Calculated properties

BaCdO2 (space group Pnma) by DFT (LDA) (remark: doubtful: it includes the strain energy of another functional's geometry) -> formation enthalpy -2.07 eV/atom
LiYLuF7 (space group Amm2) by AM05 -> theoretical Eg (direct) 5.987 eV
ScAgCuIn (space group F-43m) by DFT (r2SCAN) (remark: without LO-TO splitting) -> highest phonon wavenumber at q = 0 (without LO–TO splitting) 213 cm^-1
Au2ZnGeTe4 (space group I-4), on the lattice of Ag2ZnGeTe4 by PET-OMat-S (machine-learned potential) (remark: without LO-TO splitting) -> highest phonon wavenumber at q = 0 (without LO–TO splitting) 185 cm^-1
ordered Cd0.4Zn0.6S0.4Se0.6 (space group R3m) by DFT (PBEsol) -> lowest optical-branch frequency at the BZ center (negative for an imaginary mode) 29.52 cm^-1
HgAl2SeTe3 (space group P1) by DFT (PBEsol) (remark: doubtful) -> CBM effective mass 0.19 m_0
YHf2N3 (space group P-3m1) by DFT (PBEsol) -> volume 12.2 A^3/atom
Mg6LaSc (space group P4/mmm) by r2SCAN-L -> formation enthalpy -0.08 eV/atom
Sc2Zn (space group I4/mmm), on the lattice of Hf2Zn by DFT (PBEsol) -> intrinsic resistivity at 300 K 98.1 micro-ohm cm
ordered CoNiAs0.25P0.75 (space group I4mm) by WC -> density of states N(E) averaged over approximately EF ± 0.4 eV 0.415 states/eV per atom
K2AuCuS2 (space group C2/m) by DFT (PBEsol) (remark: without LO-TO splitting) -> highest phonon wavenumber at q = 0 (without LO–TO splitting) 407 cm^-1
InGaZnO4 (space group R3m), +0.75% uniaxial strain along [1-100] by DFT (r2SCAN) -> volume 11.7 A^3/atom
KHfO3 (space group C2/m) by HSEsol+SOC -> lowest optical-branch frequency at the BZ center (negative for an imaginary mode) 96.12 cm^-1
Ta4Mo (space group R-3m), +1.5% uniaxial strain along [11-20] by hybrid DFT (HSE06) -> theoretical Eg 0.00 eV
La2Ag2Al (space group Immm) by HISS -> theoretical Eg 0.00 eV
RbKTl2In4Te4 (space group C2/m), on the lattice of RbKTl2Au4Te4 by DFT (PBEsol) (remark: without LO-TO splitting) -> highest phonon wavenumber at q = 0 (without LO–TO splitting) 166 cm^-1
PtCu2 (space group Fm-3m), on the lattice of PtAl2 by DFT (r2SCAN) -> density of states N(E) averaged over approximately EF ± 0.2 eV 0.433 states/eV per atom, average electron speed at the Fermi level 3.417 10⁵ m/s
LuScGe2O7 (space group C2) by DFT (r2SCAN) -> CBM effective mass 0.45 m_0
K2AgSbO4 (space group I-4), -1% biaxial strain in the (001) plane by hybrid DFT (HSE06) -> volume 18.8 A^3/atom
MgSrNF (space group R3m) by hybrid DFT (HSE06) -> density ρ 3.191 g cm⁻³, average nearest-neighbor distance 2.277 angstrom, a-axis lattice constant 3.547 angstrom, average Mg-site bond length (3 nearest neighbors) 2.149 angstrom
Pd5Au2Cu (space group I4/mmm) by DFT (r2SCAN) -> basal-plane resistivity due to electron-phonon scattering at 300 K 5.248 micro-ohm cm, phonon resistivity ρph parallel to c at T = 300 K 6.491 micro-ohm cm, electron-phonon coupling parameter 0.182, mean free path le of conduction electrons at 300 K 19.93 nm
ordered Cd0.75Hg0.25SbAs (space group R3m) by r2SCAN+D3(BJ)+SOC -> density of states N(E) averaged over approximately EF ± 0.4 eV 0.371 states/eV per atom
VWS4 (space group Amm2) by r2SCAN+D3(BJ) -> formation enthalpy -1.05 eV/atom
GaAl2P3 (space group C2221) by DFT (PBEsol) -> volume 20.4 A^3/atom
InAl2P2Sb (space group Cm), +2.4% uniaxial strain along [100] by DFT (r2SCAN) -> theoretical Eg 1.25 eV
Rh2Ni (space group Immm) by DFT (PBEsol) (remark: without LO-TO splitting) -> highest phonon wavenumber at q = 0 (without LO–TO splitting) 235 cm^-1
Cd3Ga3As3SeS2 (space group Cm) by hybrid DFT (HSE06) -> CBM effective mass 0.07 m_0
Ba2LuO3Br (space group P4/nmm) by DFT (r2SCAN) -> orientationally averaged effective hole mass (harmonic average) 1.509 m_0
zinc-blende MgSe (space group F-43m), +1.5% biaxial strain in the (001) plane by DFT (LDA) -> lowest optical-branch frequency at the BZ center (negative for an imaginary mode) 271.0 cm^-1, orientationally averaged electronic relative permittivity εr,∞ 4.770, static refractive index n(0) averaged over directions 2.184, birefringence n∥ − n⊥ relative to the optic axis -0.005 [measured: unstrained MgSe (phase not stated): refractive index = 2.48 (at 589 nm); unstrained MgSe (rock salt, Fm-3m): electronic permittivity = 5.9]
In2GaAlN2P2 (space group Amm2) by PET-OMAD-S (machine-learned potential) -> ω_max(Γ) of the simulation cell 519.1 cm^-1, ΔH_mix relative to Ga3AlN2P2 (Amm2) and In3AlN2P2 (Amm2) -2.412 meV per atom
Mg6Ga3SiGe2 (space group C2) by AM05 (remark: doubtful: it includes the strain energy of another functional's geometry) -> ΔH_mix relative to Mg2GaSi (Amm2) and Mg2GaGe (Amm2) 0.228 meV per atom
TiNb3S8 (space group R3m) by r2SCAN+D3(BJ) -> formation enthalpy -1.31 eV/atom